First-principles data

Fe<sub>2</sub>Mn<sub>5</sub>O<sub>12</sub>Sc (No. 12); PBE+U; net magnetization: 1.50 μB/atom
Ga2ScAlN4 (R3m); PET-OMat-S (machine-learned potential) (remark: without LO-TO splitting); highest-frequency Γ mode without LO–TO splitting: 687 cm^-1